Task: estimate the r²SCAN+rVV10 result for Mo₂CrS₂Se₄ (space group P3m1) (-3% equibiaxial strain in (0001)) (remark: not the ground state; doubtful: the gap is so narrow that the bands may be crossed or inverted).
Answer: theoretical energy band gap 0.04 eV